Simulation summary

PBEsol+DMFT predicts that CaMn2Sn2 (space group No. 69) (using the CaAg2Sn2 cell parameters) has a long-time d-shell moment in the paramagnet (maximum over sites) of 3.523 μB and a largest instantaneous d-shell moment m_inst of 3.659 μB. PBEsol+DMFT gives TiGa12 (space group No. 204) a long-time d-shell moment in the paramagnet (maximum over sites) of 0.224 μB, a largest instantaneous d-shell moment m_inst of 1.665 μB and a quasiparticle mass enhancement of 1.067. PBEsol+DMFT predicts that V2Ir (space group No. 227) has a long-time d-shell moment in the paramagnet (maximum over sites) of 0.129 μB, a largest instantaneous d-shell moment m_inst of 1.817 μB and a quasiparticle mass enhancement of 1.210. PBEsol+DMFT gives Rb3RhH6 (space group No. 225) (pressure: 3 GPa) a long-time d-shell moment in the paramagnet (maximum over sites) of 0.000 μB and a largest instantaneous d-shell moment m_inst of 1.048 μB. PBEsol+DMFT gives Cu5Rh7 (space group No. 156) a long-time d-shell moment in the paramagnet (maximum over sites) of 0.229 μB, a largest instantaneous d-shell moment m_inst of 1.310 μB and a quasiparticle mass enhancement of 1.251. PBEsol+DMFT predicts that PdO2F (space group No. 20) ((010)-plane biaxial strain: -3%) has a long-time d-shell moment in the paramagnet (maximum over sites) of 0.702 μB and a largest instantaneous d-shell moment m_inst of 1.271 μB. PBEsol+DMFT gives SrMnTeO6 (space group No. 149) a long-time d-shell moment in the paramagnet (maximum over sites) of 2.965 μB and a largest instantaneous d-shell moment m_inst of 3.165 μB. PBEsol+DMFT gives Ti3VO8 (space group Pm) a long-time d-shell moment in the paramagnet (maximum over sites) of 0.938 μB and a largest instantaneous d-shell moment m_inst of 1.575 μB. PBEsol+DMFT gives CoSe2 (space group No. 12) a long-time d-shell moment in the paramagnet (maximum over sites) of 0.226 μB, a largest instantaneous d-shell moment m_inst of 1.397 μB and a quasiparticle mass enhancement of 1.354. PBEsol+DMFT gives tetragonal La2CoO4 (space group No. 139) a long-time d-shell moment in the paramagnet (maximum over sites) of 2.770 μB and a largest instantaneous d-shell moment m_inst of 2.818 μB. PBEsol+DMFT gives TiSe2 (space group P63/mmc) a long-time d-shell moment in the paramagnet (maximum over sites) of 0.065 μB, a largest instantaneous d-shell moment m_inst of 1.468 μB and a quasiparticle mass enhancement of 1.085. PBEsol+DMFT gives CrAu3 (space group No. 221) ((001)-plane biaxial strain: -2%) a long-time d-shell moment in the paramagnet (maximum over sites) of 4.469 μB and a largest instantaneous d-shell moment m_inst of 4.532 μB. PBEsol+DMFT predicts that Ba2FeIr4Ge3 (space group No. 115) has a long-time d-shell moment in the paramagnet (maximum over sites) of 2.690 μB and a largest instantaneous d-shell moment m_inst of 2.869 μB. PBEsol+DMFT gives Ag4Ni4Bi (space group I4/mmm) (on the lattice of Ag4Cd4Bi) a long-time d-shell moment in the paramagnet (maximum over sites) of 0.749 μB, a largest instantaneous d-shell moment m_inst of 1.041 μB and a quasiparticle mass enhancement of 7.268. PBEsol+DMFT gives MnAl2 (space group P4/mmm) a long-time d-shell moment in the paramagnet (maximum over sites) of 1.124 μB, a largest instantaneous d-shell moment m_inst of 2.177 μB and a quasiparticle mass enhancement of 2.522. PBEsol+DMFT gives Mn2MoN (space group No. 166) (remark: not the ground state) a long-time d-shell moment in the paramagnet (maximum over sites) of 1.720 μB, a largest instantaneous d-shell moment m_inst of 2.541 μB and a quasiparticle mass enhancement of 4.157. PBEsol+DMFT gives MnPb4 (space group No. 69) (remark: not the ground state) a long-time d-shell moment in the paramagnet (maximum over sites) of 3.522 μB and a largest instantaneous d-shell moment m_inst of 3.657 μB. PBEsol+DMFT gives Mn3ZnSeTe3 (space group P3m1) a long-time d-shell moment in the paramagnet (maximum over sites) of 4.840 μB and a largest instantaneous d-shell moment m_inst of 4.856 μB. PBEsol+DMFT predicts that RuCoSi (space group No. 129) ((001)-plane biaxial strain: +3%) has a long-time d-shell moment in the paramagnet (maximum over sites) of 0.313 μB, a largest instantaneous d-shell moment m_inst of 1.514 μB and a quasiparticle mass enhancement of 1.472. PBEsol+DMFT gives Pd3In (space group No. 221) (-0.8% uniaxial deformation along [111]) a long-time d-shell moment in the paramagnet (maximum over sites) of 0.030 μB, a largest instantaneous d-shell moment m_inst of 0.671 μB and a quasiparticle mass enhancement of 1.052. PBEsol+DMFT predicts that Cu2NiSn (space group No. 123) (-1.5% uniaxial deformation along [110]) has a long-time d-shell moment in the paramagnet (maximum over sites) of 0.050 μB, a largest instantaneous d-shell moment m_inst of 0.934 μB and a quasiparticle mass enhancement of 1.161. PBEsol+DMFT predicts that KRhSe2 (space group No. 166) has a long-time d-shell moment in the paramagnet (maximum over sites) of 0.000 μB and a largest instantaneous d-shell moment m_inst of 1.167 μB. PBEsol+DMFT predicts that Fe3Ni2 (space group P4/mmm) (+0.8% uniaxial strain along [100]) has a long-time d-shell moment in the paramagnet (maximum over sites) of 2.249 μB and a largest instantaneous d-shell moment m_inst of 2.596 μB. PBEsol+DMFT gives VMnIrRh (space group No. 47) a long-time d-shell moment in the paramagnet (maximum over sites) of 1.926 μB, a largest instantaneous d-shell moment m_inst of 2.691 μB and a quasiparticle mass enhancement of 3.241.